Simulation summary

Q: What does HISS + transition-state theory with a kT/h prefactor give for a Si dangling bond with mixed back-bonding (two O, one Si) near SiO₂-covered Si(110) (1.4 Å into the amorphous SiO2 from interface 1, total charge 0, reaction: Si-H → bare Si + H in a nearby bond) (remark: one path at one site in one model; the bonds that change differ from those named; a lower spin state wasn't relaxed; the same calculation in HSE06 missed its lab check)?
A: The log10 kf (kf in s⁻¹, ZPE-corrected) at 125 °C is -29.8, the log10 kf (kf in s⁻¹, ZPE-corrected) at 400 °C is -12.1, the log10 of the ZPE-corrected reverse rate constant in s⁻¹ at 125 °C is 3.2 and the log10 of the ZPE-corrected reverse rate constant in s⁻¹ at 400 °C is 7.4.

Task: estimate the RPBE + transition-state theory with a kT/h prefactor result for the dangling bond of a carbon antisite (top-layer silicon site, bonded to three carbon atoms) near the polar-face 4H-SiC–SiO₂ interface of model 4 (0.9 Å into the 4H-SiC from interface 1, the Si face, (0001), of 4H-SiC against SiO2, total charge 0, reaction: C-H + H2O → C-OH + H2) (remark: one path at one site in one model; not checked against measurements).
Answer: log10 kf (kf in s⁻¹, ZPE-corrected) at 125 °C -40.4 and log10 kf (kf in s⁻¹, ZPE-corrected) at 400 °C -18.4